Simulation summary

| Compound | Space group | System | Theory | Ionization potential [eV] |
|---|---|---|---|---|
| (111) triclinic ordered Hf0.5Zr0.5O2 surface | No. 2 | top layer O, then O and O, from the bulk band edges | r2SCAN meta-GGA | 7.18 |
| (110) orthorhombic Ba1 Ca2 S4 Sr1 surface | No. 74 | top layer Ba1 Ca2 S4 Sr1, then Ba1 Ca2 S4 Sr1, from the bulk band edges | r²SCAN+rVV10 | 4.75 |
| (100) half-Heusler YNiBi surface | No. 216 | top layer Ni, then YBi, from the bulk band edges | HSE06 hybrid DFT | 3.69 |
| (1-10) triclinic Ba1 Cu2 S3 Se1 Sn1 surface | No. 1 | top layer Cu, then 2 S, from the bulk band edges | HSE06 hybrid DFT | 5.82 |
| (1-10) triclinic B2 Ca1 O8 Si2 surface | No. 2 | top layer 2 B, then CaO4, from the bulk band edges | r2SCAN meta-GGA | 6.39 |
| (10-11) phenakite-type Li2MoO4 surface | - | top layer O (out of LiO), then Li, Li, O, Mo, O, O and O, from the bulk band edges | r2SCAN meta-GGA | 7.98 |
| CaCoSi2O6 | C2/c | (110) surface, ending in O over Co, O and Si, from the bulk band edges | r²SCAN+U | 6.73 |
| (40-1) monoclinic Li2 Nb4 O11 surface | No. 12 | top layer O, then Li (out of LiO), half a plane of Nb, 2 O, O (out of LiO) and Nb, from the bulk band edges | r²SCAN+rVV10 | 7.53 |